Computed values

crystal	symmetry	functional	elastic Debye temperature [K]
Eu2STe	Pmc21, No. 26	PBEsol	193.9
ZrCdAl2	P4/mmm	HSE06	434.6
Zr2Al2BaO8	P-3, No. 147	r2SCAN	328.2
Al3InSbAs3	P3m1, No. 156	PBEsol	300.9
TaLa4As2Te	P2/m, No. 10	PBEsol	201.7
W3Nb3Pt2	Pmm2	r2SCAN	339.7
HgKN3O6	R3, No. 146	r2SCAN	193.2
PdSiS	Pca21, No. 29	SOGGA	454.8
ZnFeTa2	P4/mmm, No. 123	r2SCAN	334.4
InAg4Au	Cmmm, No. 65	PBEsol	206.9
Bi2Ba5OTe	P4/mmm, No. 123	r2SCAN	177.1
SrGe2Te3	P-3m1	PBEsol	251.7
RhCsS2	R3m, No. 160	r2SCAN	304.3
CuPd2Hf	Pmmn, No. 59	PET-MAD-S 1.6 (machine-learned potential)	283.7
Nb2TiGe	Cmcm, No. 63	HSE06	302.9
CdBa5	C2/m, No. 12	PBEsol	120.6
Ga4B3P7	Imm2	PET-MAD-S 1.6 (machine-learned potential)	592.6
Ir2Nb3Zr3	Pmm2, No. 25	HSE06	296.0
BaSrO4	C2/m, No. 12	AM05	354.4
Au3Pd4Nb	I4/mmm, No. 139	PET-OMat-S (machine-learned potential)	253.4
BiInK2I6	R3, No. 146	PBEsol	92.19
Al2Ga3Hf3	Pmmm, No. 47	PBEsol	345.3
SrIn	P63/mmc	PBEsol	165.8
NaCuS	Cmcm	MACE-MPA-0 (machine-learned potential)	284.6